GdO$_{4}$Pd$_{2}$ [I4$_{1}$/a], V$_{\mathrm{Gd}}^{0}$ center, 28-atom supercell by PBEsol+DMFT -> largest lasting moment of a d shell in the paramagnet 0.340 μB, largest instantaneous moment of a d shell 1.201 μB